Simulation summary

We ran WC on Li2TeO3 in Cc, No. 9 (remark: doubtful: it includes the strain energy of another functional's geometry) and found that its enthalpy of formation is -1.60 eV per atom. We ran PBE on La4Sb2F4BrCl in Pmm2, No. 25 (SL with (m, n) = (1, 1)) and found that its enthalpy of formation is -2.64 eV per atom. When WTiIr2 in Pmm2 is calculated with PBE (remark: doubtful: it includes the strain energy of another functional's geometry), the enthalpy of formation is -0.49 eV per atom. When InGaSbBi in R3m, No. 160 (SL with (m, n) = (4, 4)) is calculated with PBEsol (remark: doubtful), the enthalpy of formation is 0.04 eV per atom.